First-principles data

Task: estimate the r²SCAN result for tetragonal Pd5PbSi (space group P4/mmm).
Answer: density of states at the Fermi level 0.15 per eV per atom

Task: estimate the r2SCAN+rVV10 result for K2LiNpSe4 (space group P2/m).
Answer: CBM effective mass 6.20 m_0

Q: What does r²SCAN give for LaAu4In2 (space group I4/mmm)?
A: The La 5d contribution to N(E_F) in states per eV per La atom is 0.52, the La 4f contribution to N(E_F) in states per eV per La atom is 0.089, the Au 5d contribution to N(E_F) in states per eV per Au atom is 0.058, the In 5s contribution to N(E_F) in states per eV per In atom is 0.029 and the In 5p contribution to N(E_F) in states per eV per In atom is 0.33.

Task: estimate the r2SCAN+rVV10 result for rhombohedral Y2NiTe (space group R3m).
Answer: average volume per atom 25.5 Å3/atom